Computed values

crystal	space group	system	theory	remark	result
AuPd2V	Cmcm	-	SevenNet-0 (machine-learned potential)	not the ground state	G_VRH 42.77 GPa; aggregate Young's modulus Y (VRH) 118.7 GPa; ΔE (vs. P4/mmm phase) -2.48 meV atom⁻¹; VRH Poisson's ratio 0.387; speed of sound (longitudinal, polycrystalline) 4.353 km/s; polycrystalline shear wave velocity 1.867 km/s
CoGe2	P42/mnm	-	PET-OMat-S (machine-learned potential)	-	G_VRH 56.69 GPa; aggregate Young's modulus Y (VRH) 145.3 GPa; ΔE (vs. I4/mcm phase) 49.63 meV atom⁻¹; VRH Poisson's ratio 0.282
Sn3CaSr2O9	Pm	-	MACE-MPA-0 (machine-learned potential)	-	G_VRH 75.26 GPa; aggregate Young's modulus Y (VRH) 191.3 GPa; VRH Poisson's ratio 0.271; speed of sound (longitudinal, polycrystalline) 6.374 km/s; polycrystalline shear wave velocity 3.572 km/s; θD from the mean sound velocity 498.0 K
InAsO4	P2_1/c	-	DFT-PBEsol	-	G_VRH 95.12 GPa; aggregate Young's modulus Y (VRH) 243.3 GPa; VRH Poisson's ratio 0.279; speed of sound (longitudinal, polycrystalline) 6.940 km/s; polycrystalline shear wave velocity 3.843 km/s
pyrite-type IrSe2	-	-	PET-MAD-S 1.6 (machine-learned potential)	-	G_VRH 56.44 GPa; aggregate Young's modulus Y (VRH) 146.5 GPa; elastic modulus C11 198.5 GPa; elastic modulus C12 81.65 GPa; elastic modulus C44 55.14 GPa; VRH Poisson's ratio 0.298
LiMgPtBi	F-43m	on the lattice of LiMgPtSb	MACE-MPA-0 (machine-learned potential)	-	G_VRH 18.60 GPa; aggregate Young's modulus Y (VRH) 52.53 GPa; elastic modulus C11 106.1 GPa; elastic modulus C12 96.07 GPa; elastic modulus C44 40.99 GPa; VRH Poisson's ratio 0.412
Al2Co3Pt3	Pmmm	-	PET-OMat-S (machine-learned potential)	-	G_VRH 70.18 GPa; aggregate Young's modulus Y (VRH) 185.8 GPa; VRH Poisson's ratio 0.324; speed of sound (longitudinal, polycrystalline) 4.616 km/s; polycrystalline shear wave velocity 2.355 km/s; θD from the mean sound velocity 330.9 K
Sn3Ni2CoPd6	C2/m	-	MACE-MPA-0 (machine-learned potential)	-	G_VRH 58.80 GPa; aggregate Young's modulus Y (VRH) 155.0 GPa; VRH Poisson's ratio 0.318; speed of sound (longitudinal, polycrystalline) 4.593 km/s; polycrystalline shear wave velocity 2.372 km/s; θD from the mean sound velocity 317.1 K
Bi6AgCo	R-3	on the lattice of CoAgSn6	PET-OMat-S (machine-learned potential)	-	G_VRH 11.05 GPa; aggregate Young's modulus Y (VRH) 31.92 GPa; elastic modulus C11 122.2 GPa; elastic modulus C12 99.05 GPa; elastic modulus C13 85.58 GPa; elastic modulus C33 101.6 GPa
WOCl4	I4	-	rev-vdW-DF2	-	G_VRH 11.15 GPa; aggregate Young's modulus Y (VRH) 27.30 GPa; elastic modulus C11 17.67 GPa; elastic modulus C12 9.64 GPa; elastic modulus C13 8.16 GPa
Rh2CoCuAl4	R-3m	-	PET-OMat-S (machine-learned potential)	-	G_VRH 33.79 GPa; aggregate Young's modulus Y (VRH) 94.84 GPa; elastic modulus C11 267.7 GPa; elastic modulus C12 129.2 GPa; elastic modulus C13 96.02 GPa; elastic modulus C33 297.1 GPa
Zn3HgS3Te	R3m	-	PET-MAD-S 1.6 (machine-learned potential)	-	G_VRH 22.44 GPa; aggregate Young's modulus Y (VRH) 59.88 GPa; elastic modulus C11 89.83 GPa; elastic modulus C12 39.52 GPa; elastic modulus C13 42.64 GPa; elastic modulus C33 118.0 GPa
Ni7Cd	Fm-3m	on the lattice of Ni7Zn	MACE-MPA-0 (machine-learned potential)	-	G_VRH 93.77 GPa; aggregate Young's modulus Y (VRH) 249.7 GPa; elastic modulus C11 312.6 GPa; elastic modulus C12 213.3 GPa; elastic modulus C44 143.3 GPa; VRH Poisson's ratio 0.331
Hf2Ni2GaBi	P-4m2	on the lattice of Hf2Pt2GaBi	PET-OMat-S+D3(BJ) (machine-learned potential)	-	G_VRH 53.23 GPa; aggregate Young's modulus Y (VRH) 126.0 GPa; elastic modulus C11 133.4 GPa; elastic modulus C12 35.70 GPa; elastic modulus C13 27.88 GPa; elastic modulus C33 148.5 GPa
BaSc2Se4O12	P-1	-	MACE-MPA-0 (machine-learned potential)	-	G_VRH 17.54 GPa; aggregate Young's modulus Y (VRH) 45.55 GPa; VRH Poisson's ratio 0.299; speed of sound (longitudinal, polycrystalline) 3.992 km/s; polycrystalline shear wave velocity 2.139 km/s; θD from the mean sound velocity 277.9 K
In5NP2As2	R3m	-	PET-OMAD-S (machine-learned potential)	-	G_VRH 27.57 GPa; aggregate Young's modulus Y (VRH) 72.45 GPa; elastic modulus C11 105.0 GPa; elastic modulus C12 46.10 GPa; elastic modulus C13 39.17 GPa; elastic modulus C33 126.2 GPa